DFT results

| Formula | Symmetry | Method | Remark | Mixing energy relative to NbSi₂ and TiSi₂ in the Cmcm structure [meV/atom] |
|---|---|---|---|---|
| TiNb₃Si₈ | Cm, #8 | vdW-DF | doubtful: it includes the strain energy of another functional's geometry | 1.898 |